Simulation summary

r2SCAN+D3(BJ)-ATM run on AgCu5Ti4 [Cmmm] (remark: doubtful: it includes the strain energy of another functional's geometry) finished: excess enthalpy over a mechanical mixture of I4/mmm Ti2Cu3 and I4/mmm Ti2Ag3 = 43.60 meV atom⁻¹